Simulation summary

[r²SCAN] Nb3C3Sb in I4/mmm, #139: net magnetic moment μ = 0.00 μ_B/atom
[r²SCAN] Ca2VMoN4 in P63/mmc, (10-12) surface: work function = 3.10 eV
[r²SCAN] Co8B in Fm-3m, #225: largest atom-resolved magnetic moment = 2.16 μ_B, Js = 1.62 T, abs(P(EF)) = 49 %, energy of the lowest non-ferromagnetic order relative to the ferromagnetic state = 180 meV per magnetic atom
[r²SCAN] tetragonal Mn2B in I4/mcm, (103) surface: work function = 4.51 eV
[r²SCAN] AgZn5C3 in P1, #1: net magnetic moment μ = 0.00 μ_B/atom
[r2SCAN+rVV10] BiCuP2Se6 in R-3, #148: incompressibility = 28 GPa
[r2SCAN+U] LiMoO2 in R-3m, #166: incompressibility = 101 GPa
[the RPA on formation and cohesion (on r2SCAN's orbitals)] Fr2HgO2 in I4/mmm, #139: formation energy E_f at the RPA level = -1.12 eV/atom
[r²SCAN] Fe2Co4GaSi (1 1 3) surface in P4/mmm, #123: specific surface energy = 2.56 J/m²
[r²SCAN] Co2Mn5S8 in Cm, #8: mass per unit volume = 3.47 g cm⁻³, signed distance to the hull of all other phases (positive above) = 113 meV atom⁻¹, E_coh per atom = 4.09 eV/atom
[r²SCAN] Nb28V2Si5 in C2/m, #12, no spin: ΔEf = -0.22 eV/atom
[r²SCAN] MgB2O4 in P-42m, #111: computed Eg = 5.54 eV
[r²SCAN] HfV2Zn4 in P-6m2: V/N = 15.4 Å3/atom
[r²SCAN] BaHgGe2O6 in P-1, #2: ΔEf = -1.85 eV/atom
[PET-OMat, harmonic, on a structure that the potential relaxed and DFT didn't] Lu2RuO5 in C2/m, #12: frequency of the softest zone-centre optic mode with a machine-learning interatomic potential (negative when imaginary) = 100 cm⁻¹, highest Γ-point phonon frequency without LO-TO splitting (machine-learning potential) = 697 cm⁻¹, minimum phonon frequency over cell-doubling q-points with a machine-learned interatomic potential (negative values denote imaginary frequencies) = 50 cm⁻¹, largest imaginary phonon frequency from a machine-learning potential (given as negative, 0 if none) = 0 cm⁻¹, maximum phonon frequency (machine-learning potential) = 705 cm⁻¹, average vibrational frequency calculated with a machine-learned force field = 332 cm⁻¹
[r2SCAN+U] CuFeO2 (1 1 0) surface in P41212, #92: specific surface energy = 0.73 J/m²
[r2SCAN+U] CoZrRuO6 in Pna21, #33: V/N = 10.3 Å3/atom
[r2SCAN+rVV10] YC3N5 in P21/m, #11: mass per unit volume = 2.49 g cm⁻³, signed distance to the hull of all other phases (positive above) = 88 meV atom⁻¹, E_coh per atom = 6.24 eV/atom, density of states at the Fermi energy = 0.00 per eV per atom
[r2SCAN+U] Ni2VO3(AsO4) in Cc, #9: ΔEf = -1.67 eV/atom
[r²SCAN] CoZr3S6 in Cm, #8: mass per unit volume = 4.23 g cm⁻³, signed distance to the hull of all other phases (positive above) = 26 meV atom⁻¹, E_coh per atom = 5.54 eV/atom
[r²SCAN] Be7B2C3 in R3m, #160: ΔEf = -0.10 eV/atom
[r²SCAN] Co5AlSi2 (0001) surface in R-3m, #166: specific surface energy = 2.31 J/m²
[r²SCAN] Mg3VO4 in Cmmm, #65: V/N = 9.5 Å3/atom
[r2SCAN+rVV10] Pb2ZrO5 in P-1, #2: mass per unit volume = 8.53 g cm⁻³, signed distance to the hull of all other phases (positive above) = 42 meV atom⁻¹, E_coh per atom = 5.41 eV/atom
[r²SCAN] YRuVO6 in P-1, #2: ΔEf = -2.54 eV/atom
[r²SCAN] Lu2Co3Ru in P63/mmc, #194: V/N = 15.3 Å3/atom
[r²SCAN] SrRuO(O2)2 in P4/mcc, #124: net magnetic moment μ = 0.00 μ_B/atom
[r²SCAN] TiNi9Si2 (1 1 3) surface in P4/mmm, #123, no spin: specific surface energy = 2.23 J/m²
[r²SCAN] YSc2Ge in P21/c, #14 (remark: the magnetic order is undecided): net magnetic moment μ = 0.28 μ_B/atom
[r²SCAN] W4Ge3 in P21/m, #11: V/N = 19.4 Å3/atom
[GGA-PBEsol] ScVN2 in Fd-3m, #227: mass per unit volume = 5.38 g cm⁻³, signed distance to the hull of all other phases (positive above) = 94 meV atom⁻¹, density of states at the Fermi energy = 0.53 per eV per atom
[r²SCAN] CrS in C2/c, #15: largest atom-resolved magnetic moment = 3.31 μ_B, Js = 0.00 T, energy of the lowest non-ferromagnetic order relative to the ferromagnetic state = -103.8 meV per magnetic atom; vs observed: ordered moment 3.4 μB (for Cr, 77 K)